Calculated properties

rev-vdW-DF2 gives CH3-covered Si-terminated NiSi2(111) (lateral cell area: 1.15 nm²) (remark: the surface itself rearranges) a work function (8.7 per nm²) of 3.88 eV, a mean Bader charge per adsorbate (8.7 per nm²) of -0.64 e, a work function (9.5 per nm²) of 3.86 eV and a mean Bader charge per adsorbate (9.5 per nm²) of -0.64 e.
RPBE on rescaled r2SCAN geometries gives an unsupported Ø 1.46 nm nanowire with [110] axial orientation, made of NiAl in Pm-3m (58-atom Al29Ni29 repeat unit) (remark: this method missed its lab check on elements' work functions) a work function of 4.25 eV.
r2SCAN on rescaled PBEsol geometries predicts that an isolated 0.39 nm thick (100) slab of Pt in Fm-3m (2 monolayers) (remark: this method missed its lab check on elements' work functions) has a work function of 5.80 eV.
rev-vdW-DF2 predicts that layer of O adatoms on the (10-15) surface of Ru (lateral cell area: 1.35 nm²) has a work function (0.7 per nm²) of 5.07 eV, a mean Bader charge per adsorbate (0.7 per nm²) of -0.82 e, a work function (3.0 per nm²) of 5.48 eV, a mean Bader charge per adsorbate (3.0 per nm²) of -0.84 e, a work function (5.9 per nm²) of 5.76 eV and a mean Bader charge per adsorbate (5.9 per nm²) of -0.83 e.
rev-vdW-DF2 predicts that an adlayer of atomic C on Al-terminated γ-TiAl(110) (lateral cell area: 1.37 nm²) (remark: a forced packing, past saturation) has a work function (12.4 per nm²) of 4.36 eV and a mean Bader charge per adsorbate (12.4 per nm²) of -2.28 e.
r2SCAN+rVV10 gives pseudomorphic Ag on bare Ta-terminated theta-TaN(0001) (θ = 2 ML) (remark: the slab's magnetism may be an artefact) a work function of 4.08 eV, a shortest distance from the first layer to substrate Ta of 2.89 Å, a Bader charge per atom of the first layer of -0.26 e, a magnitude of the top layer's Hirshfeld spin moment per atom of 0.00 μB and a top layer's d-band centre relative to the Fermi level of -4.50 eV.
PBEsol on rescaled r2SCAN geometries gives an isolated 1.28 nm thick (0001) slab of WC in P-6m2 (9-layer slab, W-terminated on both sides) (remark: this method missed its lab check on elements' work functions) a work function of 5.01 eV.
PBEsol on rescaled r2SCAN geometries predicts that an unsupported Ø 0.77 nm nanowire with [100] axial orientation, made of NiSi in Pnma (20-atom Ni10Si10 repeat unit) (remark: this method missed its lab check on elements' work functions; partly reconstructed from the ideal cut) has a work function of 4.55 eV.
r2SCAN predicts that an unsupported Ø 1.27 nm nanowire with [110] axial orientation, made of Mo in Im-3m (36 atoms per period) (remark: this method missed its lab check on elements' work functions) has a work function of 3.87 eV.
r2SCAN+rVV10 gives epitaxial Os lattice-matched in-plane to TiN(111), with a full layer of O at the positions of the next N atoms (θ = 2 ML) (remark: an idealized termination) a work function of 4.99 eV, a shortest distance from the first layer to substrate O of 2.09 Å, a Bader charge per atom of the first layer of 0.31 e, a magnitude of the top layer's Hirshfeld spin moment per atom of 0.00 μB and a top layer's d-band centre relative to the Fermi level of -1.67 eV.
PBEsol on rescaled r2SCAN geometries predicts that an isolated 0.78 nm thick (111) slab of RuAl in Pm-3m (ordered array of 6.5 chlorine adatoms per nm² on the upper face of 9 atomic layers ending in aluminum on both sides) (remark: this method missed its lab check on elements' work functions) has a work function (mean of the top and bottom faces) of 4.82 eV.
r2SCAN+rVV10 gives coherently strained Ag on Pt(111) (θ = 2 ML) (remark: the slab's magnetism may be an artefact) a work function of 4.67 eV, a shortest distance from the first layer to substrate Pt of 2.85 Å, a Bader charge per atom of the first layer of 0.13 e, a magnitude of the top layer's Hirshfeld spin moment per atom of 0.00 μB and a top layer's d-band centre relative to the Fermi level of -4.54 eV.
PBEsol on rescaled r2SCAN geometries gives a free-standing 0.64 nm thick (110) film of IrAl in Pm-3m (3 atomic layers, with 7.9 Cl atoms/nm² adsorbed in an ordered layer on the top face) (remark: this method missed its lab check on elements' work functions) a work function (mean of the top and bottom faces) of 5.17 eV.
rev-vdW-DF2 predicts that atomic Si adlayer on Co/Si-terminated CoSi(100) (lateral cell area: 1.17 nm²) has a work function (0.9 per nm²) of 4.87 eV, a mean Bader charge per adsorbate (0.9 per nm²) of 0.14 e, a work function (2.6 per nm²) of 4.95 eV, a mean Bader charge per adsorbate (2.6 per nm²) of 0.16 e, a work function (12.8 per nm²) of 4.51 eV and a mean Bader charge per adsorbate (12.8 per nm²) of 0.08 e.
r2SCAN+rVV10 predicts that coherently strained Fe on Pd(100) (θ = 3 ML) (remark: the slab's magnetism may be an artefact) has a work function of 3.96 eV, a shortest distance from the first layer to substrate Pd of 2.58 Å, a Bader charge per atom of the first layer of 0.35 e, a magnitude of the top layer's Hirshfeld spin moment per atom of 3.20 μB and a top layer's d-band centre relative to the Fermi level of -1.54 eV.
r2SCAN+rVV10 gives pseudomorphic Pt on Au(110) (2 monolayers) (remark: two layers have merged into one denser, buckled layer) a work function of 5.83 eV, a shortest distance from the first layer to substrate Au of 2.81 Å, a Bader charge per atom of the first layer of -0.06 e, a magnitude of the top layer's Hirshfeld spin moment per atom of 0.00 μB and a top layer's d-band centre relative to the Fermi level of -2.42 eV.